Computed values

Calculations on IrNiCoTa (Pmmm, No. 47) with r²SCAN yield a heat of formation of -0.41 eV per atom.
With r²SCAN, we obtain for IrRuF6 (P312, No. 149) a heat of formation of -1.68 eV per atom.